DFT results

compound & system & theory & remark & Arrhenius activation energy at 250 °C, relative to the adsorbed state [eV] & base-10 logarithm of the unimolecular rate constant from the adsorbed state in s⁻¹ at 250 °C & log k$_{b}$ (base 10, backward reaction, s⁻¹) at 250 °C & k$_{B}$ T² d ln k$_{des}$/dT for the gaseous product at 250 °C [eV] & base-10 logarithm of the product desorption rate constant in s⁻¹ at 250 °C & lg(r$_{f}$ / s⁻¹) per site, reverse reaction excluded, T = 250 °C \\
\hline
amorphous SiO$_{2}$ film surface with an areal OH density of 4.1/nm² & reaction O-H* + Ru(EtCp)2 → O-Ru(EtCp)* + EtCpH (Ru(EtCp)2 = bis(ethylcyclopentadienyl)ruthenium) at a full inhibitor layer of 1,3-diisopropylimidazol-2-ylidene (bound by IiPr + H* → C9H17N2*; 0.7 per nm²), 1.45 nm² periodic slab, gas held at 10 Pa & transition-state theory on optB88-vdW//r2SCAN+rVV10 & not checked against measurements; one patch of a glass that a learned potential made; the slab has a lower form; with estimated vibrations & 1.60 & -2.1 & 6.0 & 1.81 & -1.9 & -6.1 \\